GGA-PBE predicts that W2Fe4ZnSn (R-3m, rhombohedral) (NSP calculation) (remark: doubtful) has a near-Fermi-level density of states (DOS, window half-width ≈ 0.4 eV) of 0.966 states/eV per atom.
GGA-PBEsol gives Fe2GaO4 (Imma, orthorhombic) (-0.5% (100) biaxial strain) (remark: doubtful) a near-Fermi-level density of states (DOS, window half-width ≈ 0.4 eV) of 0.529 states/eV per atom and an electron spin polarization in an energy window around E_F of 12.82 %.